{"compound": "dissociative electron attachment to gas-phase B(SiCl3)Cl2 yielding Cl⁻ and B(SiCl3)Cl", "method": "ωB97M-V//ωB97X-D3(BJ)", "remark": "not checked against measurements", "thermochemical threshold energy at 0 K [eV]": 1.56}
{"compound": "bare W(110)", "system": "surface W atom (bonded to 10 W, and to 3 C of the adsorbate; 0.1 Å above the adsorbate-free surface's top heavy atom) beside intact adsorbed pyridine, coverage 0.88 per nm²", "method": "r2SCAN on r2SCAN+rVV10 geometries", "Bader charge of W (ground state) [e]": 0.32, "Bader charge of W (with the core hole, counting its charge) [e]": -0.28}
{"compound": "*CH3CHCH2 → *CH3CHCH + *H on the Al/Sc-terminated Al3Sc(111) facet", "method": "r2SCAN+rVV10//rev-vdW-DF2", "remark": "not checked against measurements", "reaction energy (each species adsorbed separately) [eV]": 0.11}
{"compound": "(Al, Ta) co-doped rutile TiO2 with 1 Al and 1 Ta on Ti sites in 8 formula units", "system": "(110) film with in-plane lattice fixed to SnO2, most favorable arrangement found, space group Cm, No. 8", "method": "DD-PBE0 on r2SCAN+rVV10 geometries", "remark": "not checked against measurements; functionals give different space groups; for one orientation of the dopants", "theoretical band gap [eV]": 3.46}
{"compound": "MAX-phase Ti2GaN", "system": "structure optimized with r2SCAN", "method": "PBEsol + Boltzmann transport with a constant mean free path", "remark": "the same calculation in r2SCAN missed its lab check", "apparent carrier density from the size of the mean Hall coefficient at 295 K [×10²² cm⁻³]": 1.78, "Hall mobility at 295 K per nm of mean free path [cm²/(V s)]": 2.18}
{"compound": "third TS in the Si-Ge bond-breaking reaction between HF2⁻(aq) and the SiGe model cluster SiH2(OH)-Ge(GeH3)3", "system": "3 further explicit waters, etchant at 1 mol/L, associative path; at this point: H transfer", "method": "B3LYP-D4/C-PCM", "Si-Ge distance (bond to the leaving group) [Å]": 4.207, "magnitude of the imaginary frequency [cm-1]": 996}
{"compound": "CuAl2(2 1 1)", "space_group": "I4/mcm", "system": "outer planes as cut: Al/Al/Al/Al at depths of 0.0/0.3/0.4/0.7 Å, axes: 6.0 × 6.0 × 4.9 Å", "method": "RPBE//rev-vdW-DF2", "remark": "not checked against measurements", "work function [eV]": 4.08}
{"compound": "dissociative electron ionisation of an isolated C2H5I molecule giving neutral C2H5, I⁺ and 2 outgoing electrons", "system": "parent molecule: iodoethane", "method": "PBE0-D3(BJ)//ωB97X-D3(BJ)", "thermochemical threshold energy at 0 K [eV]": 12.69}
{"compound": "gas-phase reaction SiMe3(Me-amd) → SiMe3 + Me-amd", "system": "Me-amd: N,N'-dimethylacetamidinato", "method": "ωB97M(2)//PBE0-D3(BJ)", "remark": "not checked against measurements", "bond dissociation enthalpy at 298 K [kJ/mol]": 407.6}
{"compound": "amorphous SiO2 film with Mo(110) top and bottom electrodes and 1.8 × 10¹⁴ cm⁻² of extra oxygen", "system": "Mo atom (bonded to 1 O at 2.22 Å, 10 Mo at 2.66 to 3.30 Å and 1 Si at 2.97 Å; in the electrode's outer plane) in a stack", "method": "PBEsol ΔSCF on r2SCAN geometries", "remark": "atoms' shifts narrowly missed their lab check; one small model of the interface; the stack has a lower, rebuilt form", "core-level Mo 3d5/2 binding energy (from the Fermi level, calibrated to one measured line) [eV]": 228.16, "core-level Mo 3d binding-energy shift (relative to the mean line inside the electrode) [eV]": 0.04, "initial-state part of the Mo 3d shift (relative to the mean line inside the electrode) [eV]": 0.19, "final-state (screening) part of the Mo 3d shift (relative to the mean line inside the electrode) [eV]": -0.15}
{"compound": "free pair of neutral molybdenum and mercury atoms", "system": "pair potential normalized to the Coulomb repulsion of the bare nuclei, lowest electronic state obtained", "method": "scalar-relativistic r2SCAN", "remark": "not checked against measurements", "screening function (2.6 Å apart)": -5.04e-06, "screening function (2.8 Å apart)": -1.66e-05}
{"compound": "Ta(NH2)Cl2*-to-Ta(HCl)(NH)Cl* step on an ε-TaN(10-11) slab terminated by N atoms", "method": "rev-vdW-DF2", "remark": "this method missed its lab check", "activation barrier from the adsorbed reactant [eV]": 2.49}